First-principles data

Compound & Symmetry & System & Theory & Remark & Result \\
\hline
decomposition of adsorbed SiI$_{3}$OC(CH$_{3}$)(CHC(CH$_{3}$)(O)) to adsorbed SiI$_{2}$OC(CH$_{3}$)(CHC(CH$_{3}$)(O)) and an adsorbed iodine atom on the silicon-terminated (011) surface of PtSi (indexed with b < a < c) & - & - & harmonic transition-state theory on optB88-vdW//rev-vdW-DF2 & the same calculation in rev-vdW-DF2 missed its lab check on barriers; a lower, chelated state may have been missed; the barrier may be too low, as DFT didn't follow the whole path & log10 k$_{f}$(200 °C) in s⁻¹ 11.8; log10 k$_{f}$(300 °C) in s⁻¹ 12.0; log10 k$_{f}$(400 °C) in s⁻¹ 12.2 \\
the reaction Al(C2H5)3F* + TaF4* → Al(C2H5)2F* + Ta(C2H5)F4* on Al-terminated Al3Ta(110) & - & - & RPBE//rev-vdW-DF2 & this method puts whole depositions too far uphill & surface reaction energy ΔE, each adsorbate in its own cell 0.09 eV \\
one Ar atom on free-standing graphene with a ten-atom hole (two fused rings) whose 8 rim atoms each carry one H & - & - & rev-vdW-DF2 on r2SCAN+rVV10 geometries & r2SCAN+rVV10 missed its lab check on the few such cases measured; partly strain, at r2SCAN+rVV10's lattice constant & relative energy of the membrane-crossing TS (free gas + sheet = 0) 0.214 eV; penetration barrier relative to the physisorption minimum 0.32 eV \\
Rh (elemental rhodium) & Fm-3m, No. 225 & vacancy-mediated jump of one Pd solute atom into an adjacent vacant Rh site, d = 2.69 Å, Δ(x, y, z) = (0, 0.5, 0.5) in fractional coordinates & RPBE + a wind-force scattering model & the same calculation in r2SCAN missed its lab check; the calculated sign isn't robust; its sign is often wrong in transition metals & electron-wind coefficient K = Z*$_{wind}$ ρ for current along the jump (negative for a push along the electron flow) -17 micro-ohm cm \\
WSe$_{2}$/MoSe$_{2}$/WSe$_{2}$ trilayer with AbA BcB CbC stacking (bottom to top) & - & stacking order: bottom → top, anions: uppercase, in-plane lattices: strained to match & rev-vdW-DF2 with spin-orbit coupling & not checked against measurements & fraction of the CBM probability density in layer 2 from the bottom 59 %; fraction of the CBM probability density in layer 3 from the bottom 11 % \\
clean C54-TiSi$_{2}$(001) slab & - & surface Ti atom (bonded to 8 Si, and to 2 F and W of the adsorbate; 0.2 Å above the adsorbate-free surface's top heavy atom) beside intact adsorbed WF6, θ = 0.64 nm⁻² & RPBE ΔSCF on r2SCAN+rVV10 geometries & its lab check passed, but had no case like this; the thin slab distorts; the surface is metastable, as it has a lower form; at best metastable, as a reacted form is lower & XPS chemical shift of Ti 2p3/2 from the substrate component 0.97 eV \\
a-InGaZnO$_{4}$ at a low density of 5.24 g/cm³ & - & O atom (bonded to 1 In, 1 Ga and 2 Zn; 3.50 Å from the defect) at interstitial H (charge -1; as H on metal; nearest metals In at 1.8 Å, In at 2.9 Å, Zn at 3.3 Å, In at 3.4 Å and Zn at 3.5 Å) & HSE06 on r2SCAN geometries & such values missed their lab check; a learned potential made the glass; usually not the lowest form at this charge & ¹⁷O quadrupolar coupling constant C_Q 1.70 MHz \\
RuSi & Pm-3m & free-standing 1.24 nm thick (110) film, 6 atomic layers & RPBE on rescaled r2SCAN geometries & this method missed its lab check on elements' work functions & work function 4.79 eV \\
substitutional Sn on the Al site at the 180° domain wall lying in the (10-10) plane of wurtzite AlN & - & IDB* zigzag wall, q = +1, 93 Å² of wall per defect & r2SCAN+rVV10 & - & d$_{min}$(Sn) at the lowest-energy domain-wall site 2.02 Å; net atomic charge of Sn from Bader analysis, most stable site at the DW 2.05 e; shortest bond length of Sn in the energetically favoured domain 2.02 Å; AIM charge of Sn (Bader partitioning) in the domain of lowest energy 2.05 e \\
GaN (gallium mononitride) & - & N-site vacancy complexed with As at the N position, charge 0, spin 1/2, about Cs symmetry, nucleus: Ga with 4 N at 1.94 to 1.95 Å, 3.2 Å from the atom with the most spin, mean of 2 alike & HSE06 & the isotropic part lacks core polarization & ⁶⁹Ga A-tensor eigenvalue of least magnitude 40.3 MHz; ⁶⁹Ga A-tensor eigenvalue of intermediate magnitude 40.6 MHz; largest-magnitude principal value of the ⁶⁹Ga hyperfine tensor 47.1 MHz \\
bare Mo(110) & - & ordered monolayer of the carboxylic acid C13H26O2 (R-COOH → RCOO* + ½ H2, R = dodecyl), 4.09 molecules per nm², 2 per cell & rev-vdW-DF2 & this kind of calculation missed its lab check; such tilts were far too large; a carboxylate has bent over, and binds through its carbon too & average inclination of the tails to the substrate normal 46.5 ° \\
bare Cu(111) & - & butyl(dimethylamino)dimethylsilane adsorbed, 1.48 nm² cell & r2SCAN+rVV10 & - & adsorption-induced change in cell dipole moment, positive with the positive end outward 0.84 e Å; adsorption-induced change in work function, ΔW -1.02 eV; ΔE$_{ZPE}$ of adsorption -0.02 eV; entropy of adsorption in the harmonic approximation at 250 °C and 1 bar -216 J/(mol K) \\
silicon-doped wurtzite Al$_{0.75}$Sc$_{0.25}$N (6.25% of the cation sites) with 2.08% compensating cation vacancies & - & (0001) film, equibiaxial strain +3%, one SQS realization (Al$_{32}$Sc$_{12}$Si$_{3}$N$_{48}$), single polarization domain & r2SCAN+rVV10 & not checked against measurements & e$_{31}$ -0.45 C/m2; e$_{15}$ -0.07 C/m2; e$_{31}$,eff of a substrate-clamped thin film -2.85 C/m2 \\
amorphous In-Ga-Zn oxide (In:Ga:Zn = 2:3:1) & - & Ga atom (bonded to 5 O; 2.66 Å from the defect) at interstitial H (charge +1; as a hydroxyl; nearest metals Ga at 2.4 Å, Ga at 2.7 Å, In at 2.7 Å, Zn at 2.8 Å and Ga at 2.9 Å) & LAK on r2SCAN geometries & such values missed their lab check; a learned potential made the glass & NQCC C_Q for Ga-71 -22.8 MHz \\
YSi$_{2}$ (yttrium disilicide) & P6/mmm, No. 191 & r²SCAN geometry & r2SCAN+SOC + Boltzmann transport with a constant mean free path & the same calculation in r2SCAN missed its lab check; the lattice has imaginary phonons at 295 K in one or more functionals; the mean Hall coefficient's sign depends on the scattering that is assumed & ordinary Hall coefficient R$_{0}$ at 295 K in a weak field parallel to a (negative for electron-like carriers) -0.325 ×10⁻¹⁰ m³/C; ordinary Hall coefficient R$_{0}$ in the low-field limit (T = 295 K, H ∥ c, negative for electrons) 0.794 ×10⁻¹⁰ m³/C; directional mean of the ordinary Hall coefficient for ω$_{cτ}$ ≪ 1 at 295 K (R$_{H}$ < 0 for electrons) 0.048 ×10⁻¹⁰ m³/C \\
the aqueous cleavage of the Si-O bond of SiF3-OSi(OH)3 (a cluster model of SiO2) by HF2⁻ & - & 3 further explicit waters, etchant at 1 mol/L, associative path & ωB97M-V/SMD//B3LYP-D4 & this method missed its lab check & maximum Gibbs energy rise from the reactants or any minimum to a later transition state at 25 °C 23.6 kJ/mol; log10 of the per-bond transition state theory rate in s⁻¹ at 25 °C in 1 M etchant 8.7 \\